Formula  Case  Functional  Remark  Result
unpassivated (110) face of rutile-structured SnO2  ordered monolayer of the phosphonic acid C4H11O3P (R-PO(OH)2 → RPO3H* + H*, R = butyl, H* on a surface anion), 4.66 molecules/nm², 2 per cell  r²SCAN+rVV10 on rev-vdW-DF2 geometries  this kind of calculation missed its lab check; sensitive to the slab's thickness; such changes were mostly too negative; not every molecule is bonded to the surface; protons moved, so the layer isn't quite the equation's product  work function change upon coating (vacuum level shift, no band bending) -2.22 eV
bare Rh(111) substrate  ordered monolayer of the thiol C12H23F3S (R-SH → RS* + ½ H2, R = 12,12,12-trifluorododecyl), 4.02 molecules/nm², 1 per cell  r²SCAN+rVV10 on rev-vdW-DF2 geometries  this kind of calculation missed its lab check; such changes were mostly too negative  Φ_coated − Φ_uncoated -0.33 eV